Computed values

formula & case & method & remark & ⟨ICOHP⟩ of intact Ir–Ir back bonds, before modification, surface Ir sites taking up 3 added H [eV] & final-state average ICOHP of the unbroken back bonds to Ir of surface Ir atoms having 3 added H neighbors [eV] \\
\hline
Ir(100) surface carrying 20.4 adsorbed hydrogen atoms per nm², with no termination before adsorption & 1.18 nm² cell & r2SCAN+rVV10 & from a provisional projection & -1.62 & -1.35 \\